Calculated properties

| Crystal | Symmetry | Functional | Average electron effective mass [mₑ] |
|---|---|---|---|
| Ba3Cr2ZrO9 | C2, monoclinic | r2SCAN+U | 18.00 |
| Tl2SrNb2O7 | C2/m, monoclinic | r2SCAN+rVV10 | 0.62 |
| Na2ScPuS4 | P2/m | r2SCAN | 9.00 |
| AgSnTeO6 | C2/c | r2SCAN | 3.20 |
| Rb2Cu2NiF6 | C2/m, monoclinic | r2SCAN+U | 0.73 |
| C26H24Br2CoN4O8 | P-1, triclinic | r2SCAN+rVV10 | 8.10 |
| La2WC3 | Cmce, orthorhombic | r2SCAN | 0.40 |
| GaCl3 | C2/m, monoclinic | r2SCAN+rVV10 | 0.65 |